CsAsS$_{2}$ [R3m] by r2SCAN => mass per unit volume 2.90 g/cm3, signed distance to the hull of all other phases (positive above) 79 meV atom⁻¹, atomization energy per atom 3.09 eV/atom
BiRhTe [P213] by r2SCAN+rVV10 => mass per unit volume 10.45 g/cm3, signed distance to the hull of all other phases (positive above) -81 meV atom⁻¹, atomization energy per atom 4.06 eV/atom; vs experiment: BiRhTe (pyrite type): density = 10.61 g/cm³ (298 K, X-ray density)
YBiTe$_{3}$ [P3m1] by rev-vdW-DF2 => mass per unit volume 6.49 g/cm3, signed distance to the hull of all other phases (positive above) 28 meV atom⁻¹; vs experiment: YBiTe3 (Bi2Te2S type, R-3m): density = 6.7 g/cm³ (X-ray density)
YO(OH) [P2$_{1}$/m] by r2SCAN => mass per unit volume 4.58 g/cm3, signed distance to the hull of all other phases (positive above) -25 meV atom⁻¹, atomization energy per atom 5.90 eV/atom
TiFeCoGe [P4/nmm], no spin by r2SCAN => mass per unit volume 8.23 g/cm3, atomization energy per atom 4.79 eV/atom, Fermi-level density of states 0.58 per eV per atom
ordered Ga$_{0.6}$Al$_{0.4}$As [Cm] by r2SCAN => mass per unit volume 4.64 g/cm3, signed distance to the hull of all other phases (positive above) 3 meV atom⁻¹, atomization energy per atom 3.53 eV/atom
LiCo$_{2}$P$_{2}$ [I4/mmm] by r2SCAN => mass per unit volume 5.06 g/cm3, signed distance to the hull of all other phases (positive above) -21 meV atom⁻¹, atomization energy per atom 4.18 eV/atom, Fermi-level density of states 0.43 per eV per atom
NaFe$_{11}$O$_{16}$ [Cm] by r2SCAN+U => mass per unit volume 4.83 g/cm3, signed distance to the hull of all other phases (positive above) 31 meV atom⁻¹
KAu$_{3}$Tl$_{2}$As$_{2}$ [R$\bar{3}$m] by r2SCAN+rVV10 => mass per unit volume 9.61 g/cm3, atomization energy per atom 3.11 eV/atom
Sb$_{3}$O$_{2}$ClF$_{4}$ [P$\bar{1}$] by r2SCAN+rVV10 => mass per unit volume 4.61 g/cm3, signed distance to the hull of all other phases (positive above) 23 meV atom⁻¹, atomization energy per atom 3.86 eV/atom
V$_{2}$O$_{3}$F [Imma] by r2SCAN+U => mass per unit volume 4.45 g/cm3; vs experiment: V2O3F (rutile, P42/mnm): density = 4.57 g/cm³ (X-ray density, X-ray cell)
K$_{2}$NaNiF$_{6}$ [I4/mmm] by r2SCAN+U => mass per unit volume 3.35 g/cm3, signed distance to the hull of all other phases (positive above) -25 meV atom⁻¹
KLuO2 [R-3m] by r2SCAN => mass per unit volume 6.72 g/cm3, atomization energy per atom 5.73 eV/atom
Cs$_{2}$AgF$_{6}$ [Cmcm] by r2SCAN => mass per unit volume 4.70 g/cm3, signed distance to the hull of all other phases (positive above) 14 meV atom⁻¹, atomization energy per atom 3.07 eV/atom
KCuWS$_{4}$ [I$\bar{4}$] by r2SCAN => mass per unit volume 3.89 g/cm3, signed distance to the hull of all other phases (positive above) -3 meV atom⁻¹, atomization energy per atom 4.36 eV/atom
MgP$_{2}$O$_{4}$F$_{4}$ [C2/c] by r2SCAN+rVV10 => mass per unit volume 2.86 g/cm3, signed distance to the hull of all other phases (positive above) -8 meV atom⁻¹, atomization energy per atom 5.00 eV/atom
SiHF$_{3}$ [C2/m] by r2SCAN+D4 => mass per unit volume 1.99 g/cm3, signed distance to the hull of all other phases (positive above) 8 meV atom⁻¹
Ni$_{3}$AuSi$_{6}$ [R$\bar{3}$m] by r2SCAN => mass per unit volume 6.59 g/cm3, signed distance to the hull of all other phases (positive above) -9 meV atom⁻¹, atomization energy per atom 4.88 eV/atom, Fermi-level density of states 0.15 per eV per atom
Ga$_{2}$Zr$_{4}$TiN$_{3}$ [R3m] by PBE => mass per unit volume 6.65 g/cm3, signed distance to the hull of all other phases (positive above) 45 meV atom⁻¹, atomization energy per atom 6.37 eV/atom, Fermi-level density of states 0.49 per eV per atom
Sr$_{4}$MnO$_{5}$ [R3m] by r2SCAN+U => mass per unit volume 4.97 g/cm3, signed distance to the hull of all other phases (positive above) 73 meV atom⁻¹
Cs$_{2}$CuAuBr$_{6}$ [I4/mmm] by r2SCAN+rVV10 => mass per unit volume 5.33 g/cm3, signed distance to the hull of all other phases (positive above) -10 meV atom⁻¹, atomization energy per atom 2.92 eV/atom
Cs$_{3}$TiCl$_{4}$F$_{2}$ [I4/mmm] by PBE => mass per unit volume 3.20 g/cm3, signed distance to the hull of all other phases (positive above) 13 meV atom⁻¹, atomization energy per atom 3.87 eV/atom
CoO$_{2}$ [Pnnm] by r2SCAN => mass per unit volume 5.96 g/cm3, signed distance to the hull of all other phases (positive above) -11 meV atom⁻¹, atomization energy per atom 4.59 eV/atom, Fermi-level density of states 0.14 per eV per atom
Sc$_{2}$HfC$_{2}$Cl$_{2}$ [R$\bar{3}$m] by r2SCAN+rVV10 => mass per unit volume 5.32 g/cm3, atomization energy per atom 6.38 eV/atom, Fermi-level density of states 0.101 per eV per atom